First-principles data

fluorinated α-Al2O3(0001) with 15.3×10¹⁴ F/cm², top Al atom (originally bonded to 3 O and 3 F) carrying 2 HCOO (the surface has 2 F fewer), surface area of 1.37 nm² per cell / r2SCAN+rVV10 / net Bader charge on the Al atom: 2.61 e / total Bader charge on the ligands: -1.71 e / Δz(Al), outward positive: 0.04 angstrom / minimum bond length of the Al atom to the surface: 1.77 angstrom / remaining back-bond count of the Al atom to the surface: 4
alpha-AlF3(11-20), top Al atom (originally bonded to 5 F) carrying 3 hfac (the surface has 3 F fewer), surface area of 1.39 nm² per cell / r2SCAN+rVV10 (remark: a state may be metastable) / net Bader charge on the Al atom: 2.65 e / total Bader charge on the ligands: -2.63 e / Δz(Al), outward positive: 0.35 angstrom / minimum bond length of the Al atom to the surface: 1.81 angstrom / remaining back-bond count of the Al atom to the surface: 3